Computed values

amorphous In-Ga oxide (In:Ga = 1:2), Ga atom (bonded to 5 O at 1.88 to 1.94 Å), defect-free, quenched sample 4 / LAK on r²SCAN geometries (remark: such values missed their lab check; a learned potential made the glass) / ⁷¹Ga quadrupole coupling constant (C_Q): 9.1 MHz
In-Ga-Zn oxide (amorphous, 1:4:1 metal atomic ratio), Ga atom (bonded to 5 O; 2.55 Å from the defect) at interstitial H (charge -1; as a hydroxyl; nearest metals Ga at 2.3 Å, Ga at 2.5 Å, Ga at 2.5 Å, Ga at 2.6 Å and Ga at 2.7 Å) / r²SCAN (remark: such values missed their lab check; a learned potential made the glass; it may ionize in a larger cell; metals trap two of the electrons, and in HSE06 such forms are almost never as stable as charge +1) / ⁷¹Ga quadrupole coupling constant (C_Q): -10.7 MHz / quadrupolar asymmetry: 0.69
amorphous Ga-Zn oxide (Ga:Zn = 5:1), Ga atom (bonded to 4 O; 3.81 Å from the defect) at an O vacancy (charge 0; the missing O was bonded to 3 Ga; nearest metals Ga at 1.5 Å, Ga at 1.8 Å, Ga at 2.4 Å, Zn at 3.2 Å and Ga at 3.5 Å) / HSE06 on r²SCAN geometries (remark: such values missed their lab check; a learned potential made the glass) / ⁷¹Ga quadrupole coupling constant (C_Q): -20.3 MHz
In-Ga-Zn oxide (amorphous, 1:2:1 metal atomic ratio), Ga atom (bonded to 4 O; 2.70 Å from the defect) at an O vacancy holding one H (charge +1; as H on metal; the missing O was bonded to 2 Ga and 1 Zn; nearest metals Ga at 1.6 Å, Zn at 2.6 Å, Ga at 2.7 Å, Ga at 2.9 Å and Ga at 3.1 Å) / HSE06 on r²SCAN geometries (remark: such values missed their lab check; a learned potential made the glass) / ⁷¹Ga quadrupole coupling constant (C_Q): 29.1 MHz